[v2-sregTM] Mg9In2Al in P4/mmm: DOS near EF (about ±0.4 eV) = 0.405 states/eV per atom